Calculations on monoclinic C₁₀H₁₃ClN₄O (No. 9) with r²SCAN+rVV10 yield a carbon 2p occupation number per atom of 2.7, a centroid of the occupied C 2p PDOS (E_VBM = 0) of -5.19 eV, a hydrogen 1s occupation number per atom of 0.7, a centroid of the occupied H 1s PDOS (E_VBM = 0) of -5.33 eV, an oxygen 2p occupation number per atom of 4.6 and a centroid of the occupied O 2p PDOS (E_VBM = 0) of -3.30 eV.
Calculations on Ta10Ge6C (P-31m) with DFT-r2SCAN yield a tantalum 5d occupation number per atom of 4.1, an E_F-referenced center of mass of the occupied Ta 5d partial DOS of -3.20 eV, a germanium 4s occupation number per atom of 1.2, an E_F-referenced center of mass of the occupied Ge 4s partial DOS of -10.34 eV, a germanium 4p occupation number per atom of 2.9 and an E_F-referenced center of mass of the occupied Ge 4p partial DOS of -4.50 eV.
Calculations on cubic U₄RhGa₁₂ (No. 229) with DFT-r2SCAN yield a uranium 6d occupation number per atom of 3.0, an E_F-referenced center of mass of the occupied U 6d partial DOS of -3.05 eV, a uranium 5f occupation number per atom of 2.9, an E_F-referenced center of mass of the occupied U 5f partial DOS of -0.81 eV, a rhodium 4d occupation number per atom of 8.3 and an E_F-referenced center of mass of the occupied Rh 4d partial DOS of -2.77 eV.
Calculations on hexagonal La₃CoGaS₇ (No. 173) with DFT-r2SCAN yield a lanthanum 5d occupation number per atom of 1.7, a lanthanum 4f occupation number per atom of 0.2, a centroid of the occupied La 4f PDOS (E_VBM = 0) of -1.69 eV, a cobalt 3d occupation number per atom of 7.4, a centroid of the occupied Co 3d PDOS (E_VBM = 0) of -2.43 eV and a gallium 4s occupation number per atom of 0.9.
With DFT-r2SCAN, we obtain for triclinic Li₄CrVTe₂O₁₂ (No. 1) a tellurium 5p occupation number per atom of 1.2, a centroid of the occupied Te 5p PDOS (E_VBM = 0) of -6.88 eV, an oxygen 2p occupation number per atom of 5.0 and a centroid of the occupied O 2p PDOS (E_VBM = 0) of -3.82 eV.
With DFT-r2SCAN, we obtain for Ti2Pt2Au (P4/mbm) a titanium 3d occupation number per atom of 2.9, an E_F-referenced center of mass of the occupied Ti 3d partial DOS of -2.58 eV, a platinum 5d occupation number per atom of 8.9, an E_F-referenced center of mass of the occupied Pt 5d partial DOS of -4.38 eV, a gold 5d occupation number per atom of 9.7 and an E_F-referenced center of mass of the occupied Au 5d partial DOS of -4.59 eV.
With DFT-r2SCAN, we obtain for tetragonal Ba₅AuZn₄ (No. 123) a barium 5p occupation number per atom of 6.0, an E_F-referenced center of mass of the occupied Ba 5p partial DOS of -14.14 eV, a gold 5d occupation number per atom of 9.9, an E_F-referenced center of mass of the occupied Au 5d partial DOS of -4.45 eV, a zinc 3d occupation number per atom of 10 and an E_F-referenced center of mass of the occupied Zn 3d partial DOS of -7.21 eV.
Calculations on cubic La₃S₄ (No. 220) with DFT-r2SCAN yield a lanthanum 5d occupation number per atom of 1.8, a lanthanum 4f occupation number per atom of 0.2, an E_F-referenced center of mass of the occupied La 4f partial DOS of -3.04 eV, a sulfur 3p occupation number per atom of 4.6 and an E_F-referenced center of mass of the occupied S 3p partial DOS of -4.51 eV.
With DFT-r2SCAN, we obtain for monoclinic Ce₂NbWN₆ (No. 14) a cerium 5d occupation number per atom of 1.5, an E_F-referenced center of mass of the occupied Ce 5d partial DOS of -4.18 eV, a cerium 4f occupation number per atom of 1.0, an E_F-referenced center of mass of the occupied Ce 4f partial DOS of -1.94 eV, a niobium 4d occupation number per atom of 2.8 and an E_F-referenced center of mass of the occupied Nb 4d partial DOS of -4.50 eV.
Calculations on trigonal ordered Cs₀.₅Na₀.₅AlI₄ (No. 147) with r²SCAN+rVV10 yield a cesium 5p occupation number per atom of 6.0, a centroid of the occupied Cs 5p PDOS (E_VBM = 0) of -7.22 eV, an aluminum 3p occupation number per atom of 1.7, an iodine 5p occupation number per atom of 5.4 and a centroid of the occupied I 5p PDOS (E_VBM = 0) of -1.18 eV.
With DFT-r2SCAN, we obtain for monoclinic NpTaO₆ (No. 12) an oxygen 2p occupation number per atom of 4.6 and a centroid of the occupied O 2p PDOS (E_VBM = 0) of -2.24 eV.
Calculations on Sc8IrCu2 (C2/m) with DFT-r2SCAN yield a scandium 3d occupation number per atom of 1.9, an E_F-referenced center of mass of the occupied Sc 3d partial DOS of -1.49 eV, an iridium 5d occupation number per atom of 8.1, an E_F-referenced center of mass of the occupied Ir 5d partial DOS of -3.16 eV, a copper 3d occupation number per atom of 9.6 and an E_F-referenced center of mass of the occupied Cu 3d partial DOS of -3.54 eV.